First-principles data

| Crystal | Symmetry | System | Method | Remark | Result |
|---|---|---|---|---|---|
| hexagonal tantalum disilicide | - | isolated As impurity | r²SCAN | it replaces Si | solution enthalpy at the solid solubility limit 0.88 eV; volume change 2.3 Å³ per solute atom |
| rocksalt potassium bromide | - | neutral bromine vacancy, neutral, unpaired electrons: 1 | CCSD(T) embedded in RPA+ | this method missed its lab check | formation energy E_f for μ = ½E(isolated Br₂) 4.74 eV |
| monoclinic gallium oxide | - | carbon–zirconium complex (C_O–Zr_Ga) | HSE | C_O–Zr_Ga(+5) has rearranged away from the named sites; C_O–Zr_Ga(+5) may not be converged; shallow levels aren't counted | maximum stable charge 5 e |
| monoclinic Mg₆SeS₅ | C2/m | sulfur vacancy, site 4g at 0 0.33 0 | DD-RSH-CAM | further charges may be stable | (2+/+) charge transition level above the VBM 2.63 eV; (2+/+) charge transition level below the CBM 1.50 eV; (+/0) charge transition level above the VBM 2.91 eV; (+/0) charge transition level below the CBM 1.23 eV |
| monoclinic hafnium oxide | - | lutetium–strontium complex (Lu_Hf–Sr_Hf) | r²SCAN | the host may rearrange around Lu_Hf–Sr_Hf(0); the host may rearrange around Lu_Hf–Sr_Hf(-1) | (0/-) charge transition level above the VBM 0.15 eV |
| cubic SnTe₃O₈ | Ia-3 | iron dopant on a tin site | HSE | further charges may be stable | (+/-) charge transition level above the VBM 0.63 eV; (+/-) charge transition level below the CBM 4.02 eV; (-/2-) charge transition level above the VBM 3.57 eV; (-/2-) charge transition level below the CBM 1.09 eV |
| θ-alumina | C2/m | tin diffusing interstitially, neutral | r²SCAN | - | migration energy barrier along the [0 1 0] direction 0.49 eV; upper-bound migration energy Em parallel to the (1 0 -1) plane 3.16 eV; migration barrier ΔEm in all three dimensions (upper limit) 3.27 eV |
| HoMo6Se8 | R-3 | (11-20) surface, ending in Se over Se and Mo | r²SCAN | - | azimuthally averaged tensile surface stress 1.2 N/m |
| AlICl6 | P21 | O on Cl's site, site 2a at 0.19 0.81 0.95 | r2SCAN+rVV10 with HSE06 band edges | - | number of unpaired electrons per defect of charge +1 0.00; number of unpaired electrons per defect of charge 0 1; number of unpaired electrons per defect of charge -1 0.00 |
| orthorhombic chromium trioxide | Ama2 | (010) slab, O-terminated, with O beneath, from the bulk band edges | r2SCAN+rVV10 | - | VBM depth below vacuum 8.73 eV |
| orthorhombic barium calcium fluoride Ba₂CaF₆ | Immm | potassium dopant on a barium site, in the growth that favours it most | r2SCAN with HSE06 band edges | further charges may be stable | formation energy with the Fermi level at midgap -1.83 eV |
| Ca2Bi2Se5 | P-3m1 | Ca on Bi's site | HSE | - | (0/-) charge transition level above the VBM 0.01 eV; (0/-) charge transition level below the CBM 1.43 eV |